DFT results

* ordered Ba$_{0.5}$Sr$_{0.5}$ZrO$_3$ [I$\bar{4}$2m, tetragonal]: PBE cell volume per atom 14.9 A^3/atom
* SnSi$_2$CGe$_2$ [P3m1, trigonal], (11$\bar{2}$0) surface, 7.6 Å film: r²SCAN IP 4.84 eV
* body-centered cubic molybdenum: PBEsol density of states N(E) averaged over approximately E$_F$ ± 0.4 eV 0.639 states/eV per atom
* NiFe$_4$, film with its surfaces parallel to the (001) planes, about 7 Å thick, with W for the outermost Fe: PBEsol vacuum work function 4.99 eV
* LiCsTeO$_4$ [I$\bar{4}$, tetragonal], (100) surface, 6.0 Å film: PBE+D3(BJ) (remark: doubtful: it includes the strain energy of another functional's geometry) surface energy γ 0.32 J/m^2
* Mn$_2$CaGe$_2$ [I4/mmm, tetragonal], (100) surface, 7.9 Å film: LDA magnetic moment per atom 0.97 μB/atom
* metallic silver (Ag), film with its surfaces parallel to the (0001) planes, about 7 Å thick, with Cu for the outermost Ag: PBE density of states N(E) averaged over approximately E$_F$ ± 0.2 eV 0.353 states/eV per atom
* diantimony trisulfide (Sb$_2$S$_3$) [R$\bar{3}$m, rhombohedral], 2D form, 3 layers: r²SCAN electron affinity 5.06 eV